First-principles data

We ran HSE06 ΔSCF on r²SCAN geometries on the nearest metal to an H on metal at an O vacancy holding two H (charge +2) in amorphous InGaZnO4 (cooled at 270 K/ps) (remark: not checked against measurements; a learned potential made the glass; some sites include a lasting rearrangement of the glass) and found that its 1-sigma scatter of the Ga 2p core-electron binding energy shift (ΔCEBE) across 5 sites where the atom concerned is gallium is 0.18 eV.